Computed values

According to BEEF-vdW, lanthanum incorporated on the barium sublattice (5-fold site) in triclinic Ba₄Au₃ (P1̄, triclinic) (1 out of 20) has a DOS within ~0.4 eV of E_F of 0.786 states/eV per atom.
According to SG4, Sc substituting for Sn in Au5Sn (R32) (1 in 4) has a DOS within ~0.4 eV of E_F of 0.311 states/eV per atom.